Relaxed structures from a DFT study of these cases:
- an O vacancy with added 2 H near the interface of amorphous Al2O3 on β-Ga2O3(-201)
- an O vacancy near the interface of amorphous Al2O3 on β-Ga2O3(-201)

They can include metastable forms and reference structures, such as a clean host or a free molecule. Learned potentials proposed many of the starting structures, and made any amorphous part.

A periodic cell (Al48Ga60H2O161, charge +2), relaxed in r2SCAN:
271
Lattice="10.5862 0 0 0.3246 10.5813 0 0 0 25.3893" pbc="T T T"
Al 6.773 2.978 0.027
Al 0.426 9.92 0.037
Ga 5.941 8.674 0.126
Ga 3.646 6.682 0.235
Ga 7.734 0.168 0.322
Ga 9.909 2.251 0.368
Ga 1.67 4.27 0.457
O 5.422 6.95 0.791
O 3.343 4.893 0.855
O 8.41 3.204 0.966
O 7.585 9.099 1.004
O 9.501 0.511 1.101
O 0.932 2.722 1.119
O 0.379 5.544 1.102
O 4.739 9.98 1.087
O 6.566 1.441 1.23
O 3.842 1.939 1.237
O 8.385 6.072 1.173
O 6.06 4.1 1.259
O 2.579 7.745 1.271
O 10.454 8.537 1.31
O 1.789 10.471 1.305
Ga 6.383 5.929 2.079
Ga 2.061 1.633 2.239
Ga 4.277 3.817 2.156
Ga 8.659 8.134 2.215
Ga 3.187 9.311 2.179
Ga 1.034 7.258 2.269
Ga 5.017 0.809 2.444
Ga 7.217 2.914 2.55
Ga 9.363 5.164 2.588
Ga 10.818 10.169 2.627
O 7.106 7.395 3.144
O 2.713 3.245 3.17
O 4.9 5.353 3.2
O 3.278 0.408 3.3
O 7.684 4.631 3.342
O 9.875 6.841 3.299
O 5.472 2.535 3.355
O 2.04 6.07 3.422
O 4.273 8.211 3.402
O 1.468 8.885 3.406
O 9.233 9.529 3.437
O 0.59 1.135 3.458
O 8.337 1.792 3.536
O 10.467 3.954 3.459
O 6.443 10.271 3.487
Ga 3.74 6.545 4.006
Ga 5.962 8.562 4.04
Ga 1.604 4.402 4.067
Ga 7.759 0.155 4.171
Ga 9.991 2.311 4.17
Ga 3.173 0.542 5.18
Ga 5.351 2.667 5.234
Ga 7.543 4.79 5.234
Ga 9.74 6.936 5.204
Ga 1.363 8.994 5.265
O 4.885 0.964 5.701
O 7.073 3.087 5.71
O 9.269 5.222 5.673
O 0.855 7.306 5.733
O 3.061 9.442 5.736
O 2.033 1.745 5.947
O 4.194 3.873 5.933
O 1.455 4.507 5.917
O 6.388 5.993 5.926
O 3.64 6.634 5.886
O 8.571 8.11 5.941
O 5.842 8.733 5.903
O 7.668 0.301 5.995
O 9.852 2.426 5.992
O 10.764 10.207 5.964
Ga 0.487 1.16 6.997
Ga 8.084 2.054 7.031
Ga 2.655 3.276 6.978
Ga 10.273 4.169 6.998
Ga 4.834 5.406 6.953
Ga 1.884 6.262 6.979
Ga 7.028 7.519 6.975
Ga 4.077 8.378 6.968
Ga 9.213 9.628 7.004
Ga 6.235 10.508 6.994
O 9.301 0.804 8.003
O 6.52 1.478 7.992
O 0.9 2.921 7.991
O 8.704 3.61 7.988
O 3.081 5.036 7.982
O 0.322 5.692 7.983
O 5.266 7.14 7.975
O 2.51 7.804 7.963
O 7.444 9.258 7.992
O 4.695 9.915 7.977
O 1.532 0.077 8.198
O 3.71 2.203 8.185
O 5.884 4.333 8.186
O 8.079 6.437 8.186
O 10.261 8.538 8.198
Ga 3.221 0.528 8.771
Ga 5.38 2.67 8.798
Ga 7.556 4.787 8.811
Ga 9.76 6.873 8.803
Ga 1.364 8.982 8.782
Ga 9.192 0.91 9.873
Ga 0.786 3.042 9.864
Ga 2.974 5.149 9.865
Ga 5.167 7.252 9.854
Ga 7.342 9.364 9.866
O 0.309 1.35 10.398
O 2.493 3.46 10.394
O 4.673 5.577 10.419
O 6.865 7.676 10.41
O 9.041 9.8 10.405
O 3.114 0.641 10.623
O 8.03 2.117 10.617
O 10.205 4.241 10.614
O 1.814 6.34 10.643
O 3.995 8.442 10.6
O 1.246 9.092 10.632
O 6.177 10.576 10.597
O 5.286 2.776 10.652
O 7.464 4.894 10.668
O 9.658 6.988 10.658
Ga 1.348 0.276 11.634
Ga 6.477 1.527 11.638
Ga 2.45 7.866 11.649
Ga 4.635 9.981 11.615
Ga 3.526 2.407 11.668
Ga 8.663 3.654 11.652
Ga 5.691 4.525 11.71
Ga 0.255 5.759 11.678
Ga 7.885 6.624 11.715
Ga 10.08 8.731 11.668
O 1.982 1.801 12.641
O 10.702 10.28 12.629
O 4.732 1.163 12.706
O 6.925 3.287 12.727
O 4.123 3.951 12.664
O 6.319 6.059 12.701
O 8.524 8.166 12.661
O 2.875 9.602 12.656
O 7.515 0.443 12.826
O 9.71 2.576 12.827
O 1.295 4.67 12.841
O 9.112 5.397 12.77
O 0.681 7.519 12.769
O 5.675 8.903 12.816
O 3.457 6.835 12.931
Ga 9.213 0.898 13.342
Ga 0.818 2.996 13.389
Ga 7.358 9.346 13.395
Ga 2.961 5.144 13.453
Ga 5.152 7.264 13.453
Al 2.799 9.708 14.424
Al 4.674 1.188 14.507
Al 6.883 3.356 14.523
Al 9.14 5.456 14.596
Al 0.568 7.607 14.581
O 4.457 10.13 14.939
O 6.303 1.734 15.003
O 1.299 0.21 15.148
O 8.538 3.834 15.091
O 0.192 5.94 15.11
O 2.176 8.201 15.134
O 9.089 0.963 15.183
O 0.742 2.889 15.22
O 5.664 4.502 15.204
O 7.268 9.464 15.239
O 3.53 2.283 15.345
O 2.88 5.022 15.262
O 8.018 6.643 15.314
O 5.333 7.349 15.3
O 9.997 8.718 15.384
Al 6.431 6.043 15.908
Al 1.868 1.686 15.994
Al 7.317 0.627 16.09
Al 4.068 3.869 16.081
Al 5.57 9.023 16.144
Al 9.652 2.687 16.208
Al 10.505 10.316 16.157
Al 1.362 5.118 16.43
Al 8.468 8.258 16.398
Al 2.364 8.266 16.928
O 5.67 0.088 17.067
O 0.122 1.329 17.125
O 7.992 2.18 17.116
O 10.48 4.137 17.182
O 8.745 10.153 17.211
O 1.523 6.747 17.334
O 6.759 8.034 17.316
O 3.963 9.011 17.251
O 2.653 4.139 17.431
O 6.921 5.206 17.386
O 2.626 1.001 17.534
O 1.051 9.391 17.453
O 5.101 3.461 17.661
O 9.306 7.158 17.703
Al 4.11 0.104 17.9
Al 6.974 3.369 18.079
Al 1.109 0.367 18.254
Al 8.192 5.916 18.348
Al 0.333 7.394 18.637
Al 3.82 4.063 18.709
Al 7.817 0.547 18.759
Al 10.217 4.082 18.907
O 8.463 4.239 18.998
Al 6.64 8.257 19.076
O 6.632 1.896 19.194
O 10.732 5.72 19.536
O 4.38 0.4 19.662
O 4.22 5.49 19.68
O 7.448 6.769 19.727
O 2.146 7.847 19.653
O 4.947 8.303 19.697
O 7.567 9.614 19.666
O 1.2 0.135 19.934
O 9.16 0.653 19.87
O 0.459 2.857 19.88
O 10.328 8.536 19.907
O 3.507 2.906 20.021
Al 3.663 7.12 20.091
Al 5.213 1.998 20.272
Al 10.566 1.233 20.835
Al 1.95 3.049 20.819
Al 1.272 9.049 20.824
Al 9.066 9.562 20.788
Al 4.43 9.663 20.785
O 5.835 3.638 21.054
Al 5.057 5.231 21.349
Al 0.389 5.835 21.264
Al 8.014 6.464 21.367
O 1.69 4.644 21.679
O 9.298 5.225 21.825
O 4.186 6.814 21.789
O 2.941 9.403 21.779
O 8.643 8.002 21.909
O 10.645 10.195 21.88
O 5.354 1.396 22
O 1.559 1.812 21.965
O 0.928 7.325 22.008
O 5.581 9.249 22.065
O 6.494 6.088 22.195
O 9.467 2.153 22.262
O 8.16 10.512 22.288
Al 6.178 0.001 22.725
Al 5.519 3.027 22.767
Al 9.07 3.738 22.849
O 4.297 4.374 22.812
Al 5.504 7.602 22.841
Al 9.341 0.51 23.108
Al 2.646 4.744 23.193
H 6.993 4.776 23.323
O 7.256 3.831 23.515
Al 3.105 9.416 23.564
Al 1.732 1.718 23.687
Al 0.979 7.373 23.737
Al 8.623 8.254 23.659
O 6.92 7.929 24.006
O 3.062 0.546 24.116
O 2.064 3.396 24.184
O 2.187 6.129 24.224
O 9.863 7.022 24.244
O 4.271 8.155 24.189
O 1.514 8.967 24.263
O 0.174 1.064 24.351
O 5.383 2.428 24.445
O 9.828 4.136 24.398
O 9.415 9.708 24.363
H 8.07 1.467 24.539
O 6.216 10.483 24.491
Al 4.507 0.97 25.181
Al 9.598 5.646 25.315

A periodic cell (Al48Ga60H2O161, charge +3, net moment 1 μB), relaxed in r2SCAN:
271
Lattice="10.5862 0 0 0.3246 10.5813 0 0 0 25.3893" pbc="T T T"
Al 6.754 2.986 0.044
Al 0.418 9.919 0.045
Ga 5.93 8.675 0.138
Ga 3.639 6.684 0.249
Ga 7.723 0.167 0.332
Ga 9.899 2.251 0.37
Ga 1.672 4.261 0.487
O 5.415 6.951 0.791
O 3.345 4.893 0.85
O 8.395 3.198 0.952
O 7.588 9.088 0.993
O 9.493 0.508 1.089
O 0.928 2.707 1.112
O 0.384 5.536 1.102
O 4.737 9.985 1.086
O 6.56 1.443 1.22
O 3.84 1.942 1.242
O 8.386 6.063 1.177
O 6.053 4.107 1.269
O 2.57 7.755 1.268
O 10.451 8.537 1.306
O 1.781 10.473 1.304
Ga 6.378 5.934 2.088
Ga 2.058 1.632 2.248
Ga 4.275 3.823 2.169
Ga 8.658 8.137 2.223
Ga 3.182 9.314 2.187
Ga 1.033 7.263 2.277
Ga 5.012 0.814 2.456
Ga 7.216 2.921 2.561
Ga 9.359 5.174 2.606
Ga 10.818 10.172 2.634
O 7.104 7.399 3.142
O 2.704 3.254 3.161
O 4.896 5.358 3.204
O 3.275 0.409 3.304
O 7.682 4.634 3.349
O 9.877 6.85 3.304
O 5.472 2.536 3.358
O 2.042 6.072 3.42
O 4.274 8.213 3.399
O 1.468 8.889 3.408
O 9.231 9.536 3.433
O 0.586 1.139 3.458
O 8.339 1.793 3.529
O 10.468 3.955 3.456
O 6.447 10.272 3.481
Ga 3.739 6.55 4.015
Ga 5.961 8.566 4.045
Ga 1.602 4.408 4.074
Ga 7.758 0.159 4.176
Ga 9.99 2.315 4.176
Ga 3.18 0.541 5.189
Ga 5.358 2.667 5.242
Ga 7.549 4.79 5.245
Ga 9.748 6.938 5.215
Ga 1.37 8.995 5.271
O 4.894 0.962 5.701
O 7.082 3.084 5.711
O 9.277 5.222 5.673
O 0.865 7.306 5.735
O 3.069 9.44 5.738
O 2.039 1.747 5.948
O 4.201 3.875 5.934
O 1.46 4.509 5.921
O 6.395 5.996 5.929
O 3.646 6.637 5.892
O 8.578 8.113 5.943
O 5.849 8.735 5.907
O 7.674 0.303 5.999
O 9.858 2.428 5.996
O 10.771 10.208 5.965
Ga 0.495 1.162 6.998
Ga 8.092 2.056 7.037
Ga 2.662 3.278 6.979
Ga 10.281 4.171 7.004
Ga 4.841 5.407 6.955
Ga 1.892 6.264 6.986
Ga 7.035 7.521 6.977
Ga 4.085 8.379 6.975
Ga 9.222 9.629 7.006
Ga 6.243 10.509 7
O 9.311 0.804 8.006
O 6.529 1.479 7.997
O 0.909 2.922 7.994
O 8.712 3.611 7.992
O 3.091 5.037 7.985
O 0.33 5.694 7.987
O 5.277 7.142 7.979
O 2.519 7.806 7.969
O 7.454 9.258 7.995
O 4.703 9.918 7.981
O 1.539 0.08 8.203
O 3.718 2.206 8.188
O 5.892 4.336 8.19
O 8.087 6.441 8.192
O 10.268 8.542 8.205
Ga 3.229 0.531 8.771
Ga 5.388 2.673 8.798
Ga 7.565 4.79 8.813
Ga 9.769 6.875 8.806
Ga 1.374 8.985 8.785
Ga 9.211 0.907 9.874
Ga 0.802 3.04 9.864
Ga 2.992 5.147 9.865
Ga 5.185 7.249 9.855
Ga 7.362 9.359 9.867
O 0.324 1.351 10.411
O 2.507 3.46 10.403
O 4.688 5.577 10.429
O 6.88 7.676 10.423
O 9.057 9.802 10.417
O 3.13 0.642 10.626
O 8.051 2.112 10.627
O 10.223 4.238 10.621
O 1.833 6.336 10.648
O 4.015 8.439 10.605
O 1.266 9.092 10.639
O 6.199 10.571 10.604
O 5.304 2.775 10.655
O 7.48 4.894 10.674
O 9.674 6.986 10.664
Ga 1.37 0.274 11.636
Ga 6.495 1.525 11.632
Ga 2.471 7.863 11.647
Ga 4.654 9.978 11.608
Ga 3.544 2.406 11.666
Ga 8.681 3.654 11.652
Ga 5.71 4.523 11.711
Ga 0.274 5.756 11.675
Ga 7.905 6.62 11.719
Ga 10.101 8.728 11.67
O 10.726 10.274 12.642
O 4.752 1.163 12.704
O 2.005 1.796 12.655
O 6.946 3.287 12.734
O 4.146 3.944 12.674
O 6.341 6.053 12.716
O 8.546 8.161 12.672
O 2.902 9.604 12.663
O 7.528 0.447 12.84
O 9.723 2.583 12.842
O 9.132 5.394 12.78
O 0.704 7.516 12.769
O 5.684 8.909 12.833
O 1.31 4.673 12.851
O 3.473 6.836 12.937
Ga 9.232 0.897 13.327
Ga 0.837 2.995 13.385
Ga 2.981 5.142 13.446
Ga 5.17 7.26 13.45
Ga 7.375 9.343 13.384
Al 2.838 9.708 14.426
Al 4.702 1.197 14.493
Al 6.907 3.357 14.523
Al 9.168 5.451 14.599
Al 0.6 7.603 14.573
O 6.326 1.735 15.011
O 4.493 10.147 14.971
O 8.559 3.831 15.117
O 0.218 5.942 15.123
O 2.208 8.201 15.134
O 1.333 0.2 15.168
O 9.113 0.958 15.181
O 0.766 2.881 15.223
O 5.686 4.494 15.226
O 7.293 9.467 15.241
O 2.903 5.022 15.26
O 8.046 6.639 15.327
O 5.359 7.35 15.302
O 3.563 2.284 15.35
O 10.032 8.713 15.385
Al 6.453 6.044 15.909
Al 7.37 0.622 16.043
Al 1.908 1.691 15.982
Al 4.091 3.872 16.078
Al 5.609 9.016 16.145
Al 10.546 10.311 16.14
Al 9.685 2.684 16.212
Al 1.394 5.123 16.425
Al 8.502 8.245 16.388
Al 2.402 8.261 16.918
O 5.753 0.085 17.137
O 0.136 1.319 17.13
O 8.003 2.147 17.141
O 10.519 4.135 17.192
O 8.781 10.131 17.203
O 1.566 6.746 17.348
O 6.783 8.026 17.32
O 3.998 9.017 17.255
O 2.698 4.138 17.425
O 6.937 5.21 17.395
O 2.66 1.006 17.536
O 1.083 9.377 17.471
O 5.142 3.432 17.707
O 9.335 7.166 17.708
Al 4.147 0.108 17.896
Al 7.009 3.38 18.084
Al 1.146 0.372 18.231
Al 8.209 5.931 18.347
Al 0.364 7.421 18.628
Al 7.733 0.496 18.659
Al 3.842 4.066 18.719
Al 10.239 4.109 18.912
O 8.483 4.247 18.996
Al 6.63 8.246 19.074
O 6.675 1.883 19.243
O 10.736 5.754 19.548
O 4.384 0.412 19.665
O 4.207 5.505 19.683
O 7.459 6.776 19.731
O 2.114 7.872 19.675
O 4.936 8.309 19.697
O 7.569 9.608 19.664
O 9.132 0.703 19.84
O 1.106 0.174 19.923
O 0.459 2.89 19.91
O 10.292 8.595 19.9
O 3.503 2.916 20.032
Al 3.641 7.133 20.097
Al 5.205 2.013 20.287
Al 1.958 3.087 20.839
Al 4.434 9.672 20.788
Al 10.593 1.294 20.905
Al 1.247 9.065 20.86
Al 9.006 9.521 20.855
O 5.827 3.648 21.047
Al 0.381 5.849 21.278
Al 5.042 5.243 21.351
Al 7.999 6.46 21.375
O 1.689 4.674 21.697
O 9.29 5.233 21.825
O 4.168 6.83 21.791
O 2.926 9.442 21.77
O 8.626 8.001 21.934
O 10.608 10.224 21.87
O 5.344 1.409 22.005
O 1.554 1.833 21.975
O 0.89 7.365 22.005
O 5.581 9.256 22.063
O 9.451 2.159 22.224
O 6.476 6.098 22.191
O 8.144 10.544 22.248
Al 6.165 0.014 22.732
Al 5.516 3.041 22.774
Al 9.056 3.745 22.847
O 4.29 4.381 22.808
Al 5.488 7.611 22.851
Al 9.311 0.521 23.132
Al 2.648 4.76 23.215
H 6.986 4.783 23.315
O 7.247 3.837 23.497
Al 3.099 9.432 23.57
Al 1.729 1.731 23.709
Al 0.971 7.385 23.746
Al 8.613 8.222 23.703
O 6.904 7.923 24.012
O 3.06 0.559 24.118
O 2.059 3.409 24.192
O 2.191 6.156 24.217
O 9.861 7.002 24.249
O 4.263 8.175 24.186
O 0.158 1.074 24.336
O 1.502 8.985 24.252
O 9.403 9.697 24.347
O 5.379 2.435 24.446
O 9.82 4.122 24.39
H 8.091 1.443 24.5
O 6.22 10.489 24.491
Al 4.508 0.974 25.194
Al 9.599 5.624 25.327

A periodic cell (Al48Ga60H2O161, charge +4), relaxed in r2SCAN:
271
Lattice="10.5862 0 0 0.3246 10.5813 0 0 0 25.3893" pbc="T T T"
Al 0.584 9.975 0.104
Ga 5.926 8.641 0.206
Ga 3.655 6.67 0.251
Ga 9.91 2.379 0.472
Ga 1.715 4.291 0.48
Ga 8.453 10.564 0.498
O 3.419 4.856 0.832
O 5.451 6.912 0.804
O 1.044 2.704 1.108
O 0.401 5.551 1.091
O 7.568 9.132 1.078
O 4.795 10.021 1.057
O 9.7 0.562 1.213
O 6.217 3.97 1.241
O 8.376 6.204 1.219
O 4.002 1.931 1.299
O 2.59 7.727 1.29
O 10.499 8.581 1.34
O 1.907 10.476 1.346
O 8.851 3.484 1.521
Ga 4.324 3.798 2.172
Ga 6.457 5.992 2.164
Ga 3.177 9.268 2.24
Ga 2.012 1.635 2.344
Ga 1.056 7.214 2.314
Ga 8.697 8.041 2.263
Ga 4.886 0.787 2.608
Ga 7.327 3.102 2.649
Ga 9.44 5.033 2.578
Ga 10.85 10.112 2.727
O 2.782 3.211 3.201
O 4.951 5.331 3.166
O 7.113 7.454 3.194
O 5.58 2.5 3.308
O 9.92 6.783 3.301
O 3.229 0.386 3.37
O 7.675 4.781 3.429
O 2.115 6.017 3.412
O 4.318 8.193 3.387
O 1.503 8.846 3.449
O 9.215 9.516 3.431
O 6.465 10.29 3.429
O 0.586 1.106 3.514
O 8.329 1.767 3.502
O 10.567 3.936 3.584
Ga 3.79 6.524 4.034
Ga 5.973 8.596 4.092
Ga 7.765 0.151 4.204
Ga 9.986 2.303 4.207
Ga 1.689 4.376 4.151
Ga 9.761 6.915 5.228
Ga 3.17 0.544 5.29
Ga 5.385 2.675 5.254
Ga 7.563 4.825 5.335
Ga 1.386 8.968 5.337
O 4.918 0.957 5.652
O 7.114 3.086 5.682
O 9.3 5.211 5.718
O 0.885 7.268 5.729
O 3.096 9.416 5.739
O 4.21 3.876 5.917
O 3.669 6.633 5.894
O 8.587 8.101 5.944
O 5.862 8.762 5.925
O 7.675 0.295 6.009
O 2.023 1.764 5.968
O 9.844 2.408 6.021
O 1.496 4.51 5.977
O 6.381 6.025 5.95
O 10.774 10.197 5.969
Ga 0.481 1.159 7.038
Ga 2.669 3.283 7.026
Ga 4.841 5.412 6.987
Ga 1.893 6.251 7.022
Ga 7.044 7.53 7.014
Ga 4.09 8.376 7.013
Ga 9.225 9.616 7.03
Ga 6.249 10.512 7.022
Ga 8.099 2.055 7.059
Ga 10.286 4.165 7.05
O 9.304 0.79 8.021
O 6.519 1.493 7.98
O 0.901 2.913 8.019
O 8.702 3.612 8.002
O 3.111 5.035 8.007
O 0.337 5.688 8.019
O 5.275 7.154 8
O 2.511 7.808 7.965
O 7.454 9.257 8.008
O 4.694 9.94 7.97
O 1.549 0.063 8.193
O 3.732 2.191 8.178
O 5.904 4.325 8.179
O 8.094 6.429 8.195
O 10.279 8.523 8.198
Ga 3.223 0.532 8.805
Ga 5.389 2.675 8.823
Ga 7.562 4.79 8.845
Ga 9.769 6.869 8.834
Ga 1.37 8.98 8.812
Ga 9.191 0.904 9.902
Ga 0.782 3.039 9.9
Ga 2.978 5.146 9.9
Ga 5.168 7.252 9.888
Ga 7.343 9.358 9.895
O 0.313 1.338 10.405
O 2.498 3.449 10.397
O 4.683 5.57 10.427
O 6.871 7.667 10.423
O 9.045 9.789 10.412
O 3.108 0.645 10.641
O 8.022 2.116 10.62
O 10.195 4.241 10.625
O 1.809 6.341 10.648
O 3.986 8.448 10.601
O 1.241 9.092 10.649
O 6.169 10.577 10.596
O 5.283 2.775 10.665
O 7.459 4.893 10.69
O 9.652 6.985 10.678
Ga 6.471 1.524 11.649
Ga 4.629 9.982 11.629
Ga 1.34 0.274 11.659
Ga 3.519 2.405 11.69
Ga 8.656 3.651 11.67
Ga 5.687 4.522 11.733
Ga 0.248 5.758 11.694
Ga 7.881 6.618 11.742
Ga 2.443 7.866 11.662
Ga 10.074 8.727 11.689
O 10.692 10.277 12.646
O 4.725 1.159 12.713
O 1.973 1.801 12.659
O 6.917 3.278 12.738
O 4.115 3.951 12.675
O 6.313 6.055 12.722
O 8.519 8.162 12.679
O 2.868 9.601 12.665
O 7.507 0.437 12.831
O 9.701 2.571 12.837
O 1.29 4.667 12.846
O 9.102 5.388 12.787
O 0.673 7.513 12.776
O 5.667 8.901 12.821
O 3.451 6.832 12.931
Ga 9.201 0.895 13.354
Ga 0.806 2.997 13.402
Ga 7.349 9.342 13.401
Ga 2.951 5.146 13.461
Ga 5.141 7.264 13.46
Al 2.781 9.703 14.432
Al 4.661 1.182 14.513
Al 6.867 3.343 14.53
Al 9.121 5.444 14.613
Al 0.545 7.601 14.584
O 6.289 1.725 15.017
O 4.441 10.126 14.95
O 8.514 3.822 15.114
O 10.758 5.936 15.12
O 2.155 8.193 15.132
O 1.277 0.199 15.161
O 9.063 0.962 15.196
O 0.723 2.889 15.233
O 5.643 4.484 15.213
O 7.252 9.455 15.246
O 3.514 2.277 15.347
O 2.863 5.023 15.269
O 7.996 6.632 15.328
O 5.315 7.342 15.307
O 9.975 8.712 15.391
Al 6.404 6.028 15.901
Al 1.852 1.685 15.987
Al 7.3 0.612 16.089
Al 4.044 3.863 16.077
Al 5.553 9.012 16.143
Al 9.633 2.678 16.22
Al 10.479 10.31 16.16
Al 1.334 5.113 16.427
Al 8.441 8.253 16.392
Al 2.344 8.252 16.916
O 5.658 0.08 17.077
O 0.093 1.316 17.136
O 7.975 2.162 17.161
O 10.444 4.138 17.187
O 3.937 9.004 17.249
O 8.726 10.149 17.225
O 1.503 6.741 17.348
O 6.742 8.041 17.328
O 2.614 4.134 17.429
O 6.875 5.214 17.4
O 2.604 1 17.525
O 1.024 9.364 17.47
O 5.066 3.459 17.685
O 9.266 7.17 17.717
Al 4.084 0.101 17.867
Al 6.946 3.387 18.083
Al 1.098 0.352 18.234
Al 8.136 5.943 18.357
Al 0.296 7.418 18.612
Al 7.799 0.593 18.735
Al 3.777 4.094 18.699
Al 10.168 4.112 18.903
O 8.418 4.271 19.02
Al 6.615 8.297 19.072
O 6.606 1.92 19.21
O 10.685 5.747 19.542
O 4.331 0.422 19.634
O 4.179 5.519 19.676
O 2.117 7.867 19.676
O 4.916 8.335 19.678
O 7.529 9.655 19.697
O 7.396 6.796 19.755
O 1.171 0.145 19.924
O 9.118 0.67 19.898
O 0.398 2.88 19.887
O 10.299 8.543 19.92
O 3.454 2.94 20.02
Al 3.64 7.15 20.066
Al 5.143 2.03 20.193
Al 4.367 9.685 20.743
Al 10.553 1.251 20.796
Al 1.894 3.093 20.802
Al 1.248 9.062 20.816
Al 9.052 9.582 20.76
O 5.777 3.683 21.034
Al 5.021 5.282 21.325
Al 0.348 5.881 21.257
Al 7.987 6.496 21.379
O 1.632 4.682 21.674
O 4.19 6.869 21.776
O 2.908 9.432 21.778
O 5.28 1.428 21.93
O 9.263 5.263 21.87
O 8.604 8.041 21.926
O 10.637 10.211 21.887
O 1.503 1.849 21.952
O 0.895 7.349 22.041
O 5.531 9.274 22.036
O 9.41 2.187 22.329
O 6.481 6.103 22.265
O 8.16 10.544 22.367
Al 6.149 0.04 22.545
Al 5.359 3.05 22.684
O 4.226 4.435 22.777
Al 5.478 7.649 22.849
Al 9.009 3.777 22.871
Al 9.385 0.538 23.099
Al 2.585 4.799 23.173
H 6.872 4.862 23.188
O 7.144 3.913 23.493
Al 3.08 9.43 23.544
Al 1.649 1.779 23.67
Al 8.606 8.312 23.661
Al 0.953 7.395 23.766
O 6.889 8.067 24.037
O 2.956 0.576 24.114
O 1.992 3.454 24.166
O 4.273 8.204 24.214
O 2.184 6.164 24.252
O 9.83 7.063 24.275
O 1.513 8.986 24.28
O 5.794 0.097 24.351
O 0.136 1.104 24.387
O 5.176 2.506 24.406
O 9.42 9.773 24.425
O 9.648 4.117 24.498
H 6.491 0.761 24.609
Al 6.641 3.149 25.136
Al 4.329 1.012 25.168
O 7.655 1.677 25.262
Al 9.563 5.692 25.365
